Ge-I, As interstitial ($\mathrm{As_{i}}$), under the most favourable growth conditions for the dopant, Δμ_As = -0.12 eV relative to the elemental phase by r²SCAN with HSE06 band edges (remark: an unsure finite-size correction; a lower state may be missing; not checked against measurements) -> E$_f$(q = +1, E$_F$ = E$_{VBM}$) 3.63 eV, E$_f$(q = 0, E$_F$ = E$_{VBM}$) 4.00 eV, E$_f$(q = -1, E$_F$ = E$_{VBM}$) 4.38 eV, energy of defect formation with the Fermi level at the gap centre 4.00 eV
monoclinic Ga$_2$O$_3$, C interstitial ($\mathrm{C_{i}}$), under the most favourable growth conditions for the dopant, Δμ_C = 0 eV relative to the elemental phase by r²SCAN with HSE06 band edges (remark: a lower state may be missing; an unsure finite-size correction; not checked against measurements) -> E$_f$(q = +4, E$_F$ = E$_{VBM}$) -5.48 eV, energy of defect formation with the Fermi level at the gap centre 2.91 eV
Al$_7$ScN$_8$ (No. 8), Mg incorporated on the Sc sublattice (MgSc), chemically ordered alloy, growth conditions giving the lowest formation energy, Δμ(Mg) = -0.85 eV, Δμ(Sc) = -3.33 eV with respect to elemental Mg and Sc by r²SCAN with HSE06 band edges (remark: the host itself is unstable; the chemical potentials are unsure; not checked against measurements) -> E$_f$(q = -1, E$_F$ = E$_{VBM}$) 2.09 eV, energy of defect formation with the Fermi level at the gap centre -0.58 eV
rutile SnO$_2$ (No. 136), As interstitial ($\mathrm{As_{i}}$), under the most favourable growth conditions for the dopant, Δμ_As = 0 eV relative to the elemental phase by r²SCAN with HSE06 band edges + a hydrogenic model with r²SCAN's band mass (remark: a lower state may be missing; not checked against measurements) -> E$_f$(q = +2, E$_F$ = E$_{VBM}$) -0.16 eV, E$_f$(q = +1, E$_F$ = E$_{VBM}$) 2.59 eV, E$_f$(q = 0, E$_F$ = E$_{VBM}$) 5.42 eV
wurtzite AlN (P63mc), Ba on Al's site, in the growth that favours it most, with chemical potentials relative to the elements of -0.48 eV for Ba and -2.23 eV for Al by r²SCAN with HSE06 band edges (remark: not converged with the cell's size; not checked against measurements) -> E$_f$(q = +2, E$_F$ = E$_{VBM}$) 4.20 eV, E$_f$(q = +1, E$_F$ = E$_{VBM}$) 5.05 eV, E$_f$(q = -1, E$_F$ = E$_{VBM}$) 7.67 eV, energy of defect formation with the Fermi level at the gap centre 4.87 eV
InAl7N8 (Cm), P on In's site, an ordered alloy, with chemical potentials relative to the elements of -1.29 eV for P and 0 eV for In by r²SCAN with HSE06 band edges (remark: not checked against measurements) -> E$_f$(q = +2, E$_F$ = E$_{VBM}$) -4.63 eV, E$_f$(q = 0, E$_F$ = E$_{VBM}$) 3.40 eV, energy of defect formation with the Fermi level at the gap centre -0.10 eV
sphalerite ZnSe, Ti interstitial ($\mathrm{Ti_{i}}$), under the most favourable growth conditions for the dopant, Δμ_Ti = -0.95 eV relative to the elemental phase by r²SCAN with HSE06 band edges (remark: a lower state may be missing; not checked against measurements) -> E$_f$(q = +2, E$_F$ = E$_{VBM}$) -0.39 eV, E$_f$(q = +1, E$_F$ = E$_{VBM}$) 1.03 eV, energy of defect formation with the Fermi level at the gap centre 2.03 eV
wurtzite InN, Si incorporated on the In sublattice (SiIn), μ_Si = -2.71 eV and μ_In = 0 eV, referenced to the elements by r²SCAN with HSE06 band edges + a hydrogenic model with r²SCAN's band mass (remark: an unsure finite-size correction; not checked against measurements) -> E$_f$(q = 0, E$_F$ = E$_{VBM}$) -0.36 eV
β-Si3N4 (P63/m), Ag on Si's site, with the pure elements as reservoirs by hybrid DFT (HSE06) (remark: not checked against measurements) -> E$_f$(q = -3, E$_F$ = E$_{VBM}$) 17.26 eV
AlIn$_3$As$_4$ (No. 215), Si incorporated on the As sublattice (SiAs), atomically ordered alloy, each species in equilibrium with its pure elemental phase by hybrid DFT (HSE06) (remark: not converged with the cell's size; not checked against measurements) -> E$_f$(q = 0, E$_F$ = E$_{VBM}$) 2.28 eV
cubic diamond (C), K interstitial ($\mathrm{K_{i}}$), under the most favourable growth conditions for the dopant, Δμ_K = -0.47 eV relative to the elemental phase by r²SCAN with HSE06 band edges (remark: a lower state may be missing; not converged with the cell's size; not checked against measurements) -> E$_f$(q = +1, E$_F$ = E$_{VBM}$) 25.81 eV, E$_f$(q = 0, E$_F$ = E$_{VBM}$) 28.58 eV, energy of defect formation with the Fermi level at the gap centre 28.46 eV
Si$_2$ON$_2$ (No. 36), Ce incorporated on the Si sublattice (CeSi), at the chemical-potential limit giving the lowest formation energy, Δμ(Ce) = -3.86 eV, Δμ(Si) = -1.6 eV (elemental references) by r²SCAN with HSE06 band edges + a polaron self-interaction correction (remark: not converged with the cell's size; not checked against measurements) -> E$_f$(q = +1, E$_F$ = E$_{VBM}$) 3.43 eV
zincite (ZnO), Sb incorporated on the Zn sublattice (SbZn), at the chemical-potential limit giving the lowest formation energy, Δμ(Sb) = 0 eV, Δμ(Zn) = -0.92 eV (elemental references) by r²SCAN with HSE06 band edges (remark: not checked against measurements) -> E$_f$(q = +2, E$_F$ = E$_{VBM}$) -1.96 eV, E$_f$(q = +1, E$_F$ = E$_{VBM}$) -0.64 eV, energy of defect formation with the Fermi level at the gap centre 0.59 eV
Al$_7$BN$_8$ (No. 8), Ti incorporated on the Al sublattice (TiAl), ordered alloy, 4-fold N-coordinated 4b site, mean host bond length 1.90 Å, optimal growth conditions for incorporation on this site, μ(Ti) = -1.89 eV and μ(Al) = -1.25 eV with respect to the elements by r²SCAN with HSE06 band edges (remark: the host itself is unstable; the chemical potentials are unsure; not checked against measurements) -> E$_f$(q = +1, E$_F$ = E$_{VBM}$) -1.65 eV, E$_f$(q = 0, E$_F$ = E$_{VBM}$) 1.75 eV, E$_f$(q = -1, E$_F$ = E$_{VBM}$) 6.16 eV, E$_f$(q = -2, E$_F$ = E$_{VBM}$) 10.95 eV, E$_f$(q = -3, E$_F$ = E$_{VBM}$) 16.40 eV, energy of defect formation with the Fermi level at the gap centre 0.89 eV
Ge$_4$Se$_3$S (No. 2), B interstitial ($\mathrm{B_{i}}$), alloy with ordered site occupancies, growth conditions best suited to forming the defect, μ_B − μ_B(elemental) = -0.38 eV by r²SCAN+rVV10 with HSE06 band edges (remark: a lower state may be missing; not checked against measurements) -> E$_f$(q = -3, E$_F$ = E$_{VBM}$) 5.27 eV, energy of defect formation with the Fermi level at the gap centre 2.44 eV
monoclinic HfO$_2$ (No. 14), Si interstitial ($\mathrm{Si_{i}}$), under the most favourable growth conditions for the dopant, Δμ_Si = 0 eV relative to the elemental phase by r²SCAN with HSE06 band edges (remark: a lower state may be missing; an unsure finite-size correction; not checked against measurements) -> E$_f$(q = +4, E$_F$ = E$_{VBM}$) -9.97 eV, E$_f$(q = +3, E$_F$ = E$_{VBM}$) -6.11 eV, energy of defect formation with the Fermi level at the gap centre 1.40 eV
B-Ta2O5 (C2/c), interstitial Pd, with the pure elements as reservoirs by hybrid DFT (HSE06) (remark: a lower state may be missing; a hybrid suits this metal reservoir poorly; not checked against measurements) -> E$_f$(q = 0, E$_F$ = E$_{VBM}$) 2.63 eV
AlSb (F-43m), Si on Al's site, in the growth that favours it most, with chemical potentials relative to the elements of 0 eV for Si and -0.48 eV for Al by r²SCAN+rVV10 with HSE06 band edges (remark: not checked against measurements) -> E$_f$(q = +1, E$_F$ = E$_{VBM}$) -0.01 eV, E$_f$(q = -1, E$_F$ = E$_{VBM}$) 3.03 eV, E$_f$(q = -2, E$_F$ = E$_{VBM}$) 5.18 eV
4H-SiC (No. 186), K incorporated on the Si sublattice (KSi), at the 2a Wyckoff position, CN = 4 (C), d$_{avg}$ = 1.88 Å, Δμ$_i$ = 0 for all exchanged species, referenced to the pure elements by hybrid DFT (HSE06) (remark: not checked against measurements) -> E$_f$(q = -3, E$_F$ = E$_{VBM}$) 16.17 eV
Al$_7$GaN$_8$ (No. 8), Ni incorporated on the Al sublattice (NiAl), ordered alloy structure, 2a position with 4 bonds to N averaging 1.90 Å in the host, growth conditions minimizing the defect formation energy, μ − μ(element) = -0.66 eV for Ni and -2.23 eV for Al by r²SCAN with HSE06 band edges (remark: an unsure finite-size correction; not checked against measurements) -> E$_f$(q = -3, E$_F$ = E$_{VBM}$) 16.56 eV
B3 AlAs, Co incorporated on the Al sublattice (CoAl), at the chemical-potential limit giving the lowest formation energy, Δμ(Co) = -0.17 eV, Δμ(Al) = -0.91 eV (elemental references) by r²SCAN with HSE06 band edges (remark: not checked against measurements) -> E$_f$(q = +2, E$_F$ = E$_{VBM}$) 1.71 eV, E$_f$(q = 0, E$_F$ = E$_{VBM}$) 1.65 eV, E$_f$(q = -1, E$_F$ = E$_{VBM}$) 2.27 eV, E$_f$(q = -2, E$_F$ = E$_{VBM}$) 4.64 eV, energy of defect formation with the Fermi level at the gap centre 1.23 eV
alpha-AlF$_3$ (No. 167), Cr incorporated on the Al sublattice (CrAl), at the chemical-potential limit giving the lowest formation energy, Δμ(Cr) = 0 eV, Δμ(Al) = -3.01 eV (elemental references) by r²SCAN with HSE06 band edges (remark: not checked against measurements) -> E$_f$(q = +1, E$_F$ = E$_{VBM}$) -2.48 eV, E$_f$(q = 0, E$_F$ = E$_{VBM}$) 0.16 eV, E$_f$(q = -1, E$_F$ = E$_{VBM}$) 8.54 eV, energy of defect formation with the Fermi level at the gap centre 0.16 eV
tetragonal TiBaO$_3$ (No. 99), Mo interstitial ($\mathrm{Mo_{i}}$), Δμ$_i$ = 0 for all elements, relative to the elemental phases by hybrid DFT (HSE06) (remark: the perfect host is probably unstable at 0 K; a lower state may be missing; a hybrid suits this metal reservoir poorly; not checked against measurements) -> E$_f$(q = +1, E$_F$ = E$_{VBM}$) 3.19 eV, E$_f$(q = 0, E$_F$ = E$_{VBM}$) 6.46 eV
hexagonal CdSe, Cr interstitial ($\mathrm{Cr_{i}}$), under the most favourable growth conditions for the dopant, Δμ_Cr = -0.02 eV relative to the elemental phase by r²SCAN+rVV10 with HSE06 band edges (remark: a lower state may be missing; not checked against measurements) -> E$_f$(q = +2, E$_F$ = E$_{VBM}$) -0.66 eV, E$_f$(q = +1, E$_F$ = E$_{VBM}$) 0.16 eV, energy of defect formation with the Fermi level at the gap centre 0.92 eV